First-principles data

| compound | space group | method | result |
|---|---|---|---|
| Ba2MgSbO6 | R-3m | r²SCAN | mean Bader charge (Ba) 1.61 e; mean Bader charge (Mg) 1.75 e; mean Bader charge (Sb) 2.99 e; mean Bader charge (O) -1.33 e |
| Na2BaSi2O6 | P21 | r²SCAN | hole mass (normal to the bc plane) 2.2 m_e; hole mass (along c) 9.3 m_e; hole mass (along b) 13 m_e |
| Ta4Ni3S16 | C2/m | r²SCAN+rVV10 | nearest neighbours (Ni–S) 2.26 Å; nearest neighbours (Ta–S) 2.31 Å |
| MnC2O4·3H2O | Pcca | r²SCAN+U+rVV10 | mean Bader charge (Mn) 1.60 e; mean Bader charge (H) 0.64 e; mean Bader charge (C) 1.75 e; mean Bader charge (O) -1.28 e |